Simulation summary

[r²SCAN] Ga2O3 with an amorphous structure, Ga atom (neighbours O at 1.86, 1.90 and 1.92 Å; H at 1.58 Å; nearest metal Ga at 3.02 Å; 1.58 Å from the defect) at an O vacancy holding one H (charge 0; as H on metal; the missing O was bonded to 3 Ga; nearest metals Ga at 1.9 Å, Ga at 2.0 Å, Ga at 2.4 Å, Ga at 3.4 Å and Ga at 3.6 Å) (remark: not checked against measurements; a learned potential made the glass; it may ionize in a larger cell; this method's Ga and In couplings were 30 to 70% too small in two measured radicals; the isotropic part lacks core polarization; this form is never the stable one in HSE06): ⁶⁹Ga isotropic hyperfine coupling constant = 1143 MHz, ⁶⁹Ga principal hyperfine coupling (smallest in magnitude) = 1123 MHz, intermediate-magnitude principal component of the gallium-69 hyperfine interaction = 1124 MHz, largest-magnitude ⁶⁹Ga A-tensor principal component = 1181 MHz
[LAK ΔSCF on r2SCAN geometries] In-Zn-O in the amorphous phase (In:Zn at. ratio 1:2), O atom (of a hydroxyl; neighbours Zn at 1.94 Å (which has 4 O), In at 2.33 Å (4 O), In at 2.47 Å (7 O); H at 0.976 Å; 0.98 Å from the defect) at interstitial H (charge -1; as a hydroxyl; nearest metals Zn at 2.4 Å, Zn at 2.5 Å, In at 2.6 Å, In at 2.6 Å and In at 2.8 Å) (remark: a learned potential made the glass; it may ionize in a larger cell; metals trap two of the electrons, and in HSE06 such forms are almost never as stable as charge +1; includes a lasting rearrangement of the glass; without the cell's charged background, about 0.2 eV higher per unit of positive charge): O 1s XPS binding energy shift vs. the mean over O atoms in the defect-free film = 0.82 eV
[HSE06 ΔSCF on r2SCAN+rVV10 geometries] hydroxyl-covered (0001) face of alpha-Al2O3 bearing 15.3 bridged OH groups per square nanometre, C atom (in C6H16HfN2; bonded to 2 H, N and C; C-N 1.45 Å, C-C 1.53 Å) of the adsorbed product of the step O-H* + O-Hf(NEtMe)3* → (O)2Hf(NEtMe)2* + HNEtMe (earlier: Hf(NEtMe)4 binds at O-H and loses NEtMe as HNEtMe), adsorption density 0.73 nm⁻² (remark: not checked against measurements; the product may have lower forms): C 1s CLS relative to C bonded to 2 H, one N and one C in an isolated Hf(NEtMe)4 molecule = -0.83 eV
[PBEsol on r2SCAN geometries] TiN (space group #225), neutral v(Ti), Δμi ≤ 0 and vacancy E_f ≥ 0 as the only bounds on the rich limits, no limits from other compounds (remark: not checked against measurements): formation energy under Ti-rich conditions = 2.54 eV, formation energy under N-rich conditions = 0.00 eV
[r²SCAN] strontium-doped ZrO2 in the polar Pca2_1 phase, Sr on 3.12% of cation sites with compensating V_O on 1.56% of O sites, (001) film, -1% biaxial strain, Zr31SrO63 SQS cell, single domain, axis 1 = long axis, axis 3 ∥ P (fluorite reference) (remark: not checked against measurements): elastic constant C11 = 379 GPa, elastic constant C22 = 367 GPa, elastic constant C33 = 377 GPa, elastic constant C23 = 128 GPa, elastic constant C13 = 116 GPa, elastic constant C12 = 157 GPa
[RPBE on r2SCAN geometries] NH2- and NH-terminated a-Si3N4 (rearranged structure), one impact of a neutral 25 eV Ar atom, incident along the normal, on a line that passes 1.32 Å from N 3.1 Å below the top and 1.86 Å from N 2.8 Å below the top, slab at 0 K, at the moment of the greatest force on the projectile (remark: not checked against measurements; one trajectory, not a mean; a learned potential made the glass): PE vs. resting slab + distant projectile = 14.51 eV
[RPBE//r2SCAN+rVV10] otherwise H-passivated Si(001)-2×1 surface, reaction AsH2C(CH3)3(g) → AsHC(CH3)3* + H* (dissociative adsorption; AsHC(CH3)3 goes to the Si atom and H to the Ge atom) at the two atoms of one dimer (bare Si and bare Ge), slab model with a 2.36 nm² lateral cell (remark: r2SCAN+rVV10 missed its lab check on barriers): ΔE‡ (from the adsorbed state) = 0.53 eV, ETS relative to separated reactants = 0.10 eV, activation energy for the back reaction = 1.25 eV
[PBE0-D3(BJ)] gaseous Ta(iBu)F4: Ta-C bond distance, center to ligand = 2.122 Å, shortest Ta-F distance, centre to ligand = 1.851 Å, maximum centre–ligand Ta–F bond distance = 1.878 Å, q_IAO of the central Ta = 2.08 e, central-atom Ta charge from Bader charge analysis = 3.01 e
[HSE06+rVV10 on r2SCAN+rVV10 geometries] single W atom on suspended h-BN monolayer with a tetravacancy centred on one N whose 6 edge atoms are substituted by O (remark: the same calculation in r2SCAN+rVV10 missed its lab check): E_sheet + E_free atom − E_sheet+atom at the most stable site = 0.35 eV, penetration transition-state energy vs. free atom = 0.97 eV, relative energy of the deepest site (zero: adatom on pristine sheet) = -0.02 eV, transition-state energy of through-layer migration, adatom on the pristine layer as reference = 1.29 eV
[rev-vdW-DF2] reaction Ir(MeCp)(cod)* + O* → Ir(cyclo[C(CH2)CHCHCHCH])(cod)* + OH* on Ir(111), cod: 1,5-cyclooctadiene (remark: this method missed its lab check): activation energy relative to the separately adsorbed reactants = 1.14 eV
[B2GP-PLYP-D3(BJ)//ωB97X-D3(BJ)] the gas-phase dissociative electron attachment e⁻ + SeMe(SiH3) → SeMe + SiH3⁻ (remark: not checked against measurements): thermochemical threshold at 0 K = 1.85 eV
[r2SCAN+rVV10] Si(100)-(2×1):H with one H bonded to each Si of every dimer, band of the bend of CH bonded to two C and Ru (mixed with the C-C stretch of CH bonded to two C and Ru; the 4th highest in wavenumber of 6 such; 2 modes per cell) at the reacting site after the step Si-H* + RuCp2 → Si-Ru(C5H5)* + CpH, computational cell 1.2 nm² in area (remark: the product may have lower forms): weight of the assigned motion in the band = 54 %
[RPBE//r2SCAN+rVV10] F-covered Cu(111) at a coverage of 13.7 F atoms/nm², starting from the clean surface, reaction F(g) → F(surface), periodic surface cell, 0.66 nm² in area (remark: r2SCAN+rVV10 missed its lab check; a rebuilt layer, which a real surface needn't reach): average reaction energy from zero to this coverage = -3.26 eV
[r2SCAN with HSE06 band edges] Al7ScN8 (space group #8), Ge(Al), chemically ordered alloy, 2a site, 4 N neighbors, mean bond length 1.91 Å (remark: a charge may not be stable; the host's gap may be too narrow; this method missed its lab check): E(-1/-2) - E_VBM = 5.34 eV, E_CBM - E(-1/-2) = 0.00 eV
[LAK on r2SCAN geometries] InGaZnO4 in a low-density amorphous state at 5.24 g/cm³, Ga atom (bonded to 4 O; 3.15 Å from the defect) at an O vacancy holding one H (charge -1; as H on metal; the missing O was bonded to 1 In and 2 Zn; nearest metals Zn at 1.9 Å, In at 2.4 Å, Zn at 2.8 Å, Ga at 3.2 Å and Ga at 3.4 Å) (remark: such values missed their lab check; a learned potential made the glass; metals trap two of the electrons, and in HSE06 such forms are almost never as stable as charge +1; the sign means little, as η is near 1): NQCC C_Q for Ga-71 = -12.7 MHz
[r2SCAN+rVV10] S/1H-WS2 (one S atom, pristine free-standing monolayer), TS geometry for crossing the membrane (remark: bonds of the sheet break open; the guest pulls one of the sheet's atoms from its place; changing places with one of the sheet's atoms may be far easier; changing places with one of the sheet's atoms is probably far easier): sheet deformation energy = 8.45 eV, net spin magnetisation = 0.00 Bohr magnetons
[ωB97M-V/SMD//B3LYP-D4] fourth transition state in the aqueous cleavage of the Si-N bond of SiF3-NH2 (a cluster model of silicon nitride) by water, 3 further explicit waters, in pure water, associative path; at this point: Si-N breaks: Wiberg bond order between the central Si and the leaving N = 0.09, intrinsic atomic orbital partial charge on the central silicon atom = 2.09 e, intrinsic atomic orbital (IAO) charge of the departing nitrogen = -0.85 e
[B2GP-PLYP-D3(BJ)//ωB97X-D3(BJ)] gas-phase dissociative ionization e⁻ + TiF4(NHMe2) → TiF4⁺ + HNMe2 + 2 e⁻ (remark: not checked against measurements): thermochemical threshold at 0 K = 15.41 eV
[RPBE on r2SCAN+rVV10 geometries] MFM capacitor at V = 0 (film: Pca21 ZrO2 (001), both electrodes: TiN (111) with Ti termination), 8 cation monolayers, rocksalt TiN epitaxially strained to the ferroelectric, atomically sharp interfaces, monodomain, P referenced to the Fm-3m fluorite phase (remark: the same calculation in r2SCAN+rVV10 missed its lab check; a band edge is near the Fermi level in r2SCAN+rVV10, so carriers may spill into the film; includes any change in the interface's bonding): electron barrier change ΔΦn upon polarization switching (away from the electrode minus toward it) = 0.54 eV
[DLPNO-CCSD(T)/CBS//B3LYP-D4 plus ωB97M-V/SMD solvation with no outer waters and a literature proton hydration energy] deprotonation of aqueous [Au(NH3)(H2O)3]³⁺ to give [Au(NH3)(OH)(H2O)2]²⁺ and H⁺ (remark: the same calculation in ωB97M-V/SMD missed its lab check; the method's mean absolute error on like measurements is 4.4 log units): acidity constant pK_a at 25 °C = -17.2
[transition-state theory on RPBE//r2SCAN+rVV10] clean AlN(11-20), reaction Be (adatom) + Al (top layer) → Be (top layer) + Al (adatom) (an adatom's exchange into the top layer), 1.07 nm² cell (remark: not checked against measurements): log₁₀ of the first-order rate constant for barrier crossing at 1100 °C, in s⁻¹ = 9.3, log₁₀ of the first-order rate constant for barrier crossing at 1350 °C, in s⁻¹ = 9.9, log₁₀ of the first-order rate constant for barrier crossing at 1600 °C, in s⁻¹ = 10.3
[r2SCAN+rVV10] H-covered AlN(0001), neutral Ga atom on Al's site, H on three top atoms in four, 1.00 nm² cell (remark: its k-points omit Γ, so the gap may be too wide): highest occupied level of the slab (with Ga in the third atomic layer, relative to vacuum) = -8.15 eV, lowest unoccupied level of the slab (with Ga in the third atomic layer, relative to vacuum) = -4.11 eV, highest occupied level of the slab (with Ga in the fifth atomic layer, relative to vacuum) = -8.14 eV, lowest unoccupied level of the slab (with Ga in the fifth atomic layer, relative to vacuum) = -4.13 eV
[ωB97M-V//ωB97X-D3(BJ)] formation of the OH⁻ fragment ion from gas-phase BH(OH)⁻ by neutral loss of BH (remark: not checked against measurements): D(0 K) = 3.95 eV
[HSE06+rVV10 on r2SCAN+rVV10 geometries] individual Na atom on a substrate-free, vacancy-free h-BN single layer (remark: not checked against measurements): penetration barrier through the sheet from the landing site = 9.73 eV
[PBE0-D3(BJ)/SMD//B3LYP-D4] aqueous Si-N acid hydrolysis of Si(NH2)2F-NH2 (SiN cluster model) with H3O⁺, 1 M etchant, 3 more waters treated explicitly, associative channel (remark: this method missed its lab check): G(reactant complex) − G(separated reactants) at 25 °C = -11.2 kJ mol⁻¹, first transition-state free energy referenced to the reactants at infinite separation (silicon–oxygen bond formation, 25 °C) = 4.0 kJ mol⁻¹, ΔG(INT1, adduct) at 25 °C relative to separated reactants = -24.8 kJ mol⁻¹, free energy of intermediate 2 (an adduct) with respect to the isolated reactants at 25 °C = -25.0 kJ mol⁻¹, relative Gibbs energy of intermediate 3 (adduct, 25 °C, separated reactants = 0) = -22.1 kJ mol⁻¹, Gibbs free energy of the fourth intermediate (adduct) relative to the separated reactants at 25 °C = -83.7 kJ mol⁻¹
[CCSD(T)//ωB97X-D3(BJ)] the gas-phase dissociative electron attachment e⁻ + GaF → Ga + F⁻ (remark: not checked against measurements): thermochemical threshold at 0 K = 2.65 eV
[r2SCAN + T-matrix and Boltzmann transport] zinc-blende InP (space group F-43m), vacancy on In's site, charge -3, no free-carrier scattering, 1e20 defects/cm³ (remark: this method missed its lab check on dopants that give free carriers; the defect's scattering is probably a little low; the change in the bonds probably reaches beyond the atoms calculated; a lower structure may have been missed; this charge state may not be the stable one): κph at T = 200 K = 20.7 W/m-K, κph at T = 400 K = 12.9 W/m-K, κph at T = 600 K = 9.62 W/m-K
[CCSD(T)//ωB97X-D3(BJ)] gas-phase dissociative electron attachment e⁻ + Si(vinyl) → Si + C2H3⁻ (remark: not checked against measurements): thermochemical threshold at 0 K = 2.74 eV
[DD-r2SCAN] rhombohedral perovskite AlLaO3, Mg(Al), lowest-energy structure taken separately for each charge (remark: rough, as the host's stress is far from linear; not checked against measurements): Ω_rel at q = 0 = 7.6 Å3
[DD-r2SCAN] monoclinic HfO2 (space group #14), v(O)-F(O) associate, 3-fold Hf-coordinated O site (mean distance 2.08 Å) and 3-fold Hf-coordinated O site (mean distance 2.08 Å), total magnetic moment 0 μB for q = +3 and 1 μB for q = +2 (remark: the pair isn't bound at some charges; such barriers missed their lab check, and real ones can be far lower): nonradiative electron capture barrier in the Marcus approximation, charge state +3 before capture = 0.33 eV
[LC-ωPBE-D3(BJ)/SMD//B3LYP-D4] cleavage of the Si–N bond of the silicon nitride cluster model Si(NH2)(OH)2-N(SiH3)2 by H3PO4 in aqueous solution, 1 M etchant, 3 more waters treated explicitly, associative channel (remark: this method missed its lab check): product-complex free energy at 25 °C, referenced to the free reactants = -20.1 kJ mol⁻¹
[r2SCAN+rVV10] polar o-phase ZrO2 (Pca2_1) doped with La on 6.25% of cation sites, with 1.56% of the O sites vacant for charge compensation and a further 1.56% vacant uncompensated, zero external stress, single Zr30La2O62 SQS cell, concerted ferroelectric switching by O migration across the cation layers via Pbcm (remark: an electronic state is unsure): average displacement of the anions with respect to the cations = 0.689 Å, mean effective charge of an anion over its switching displacement = -2.23 e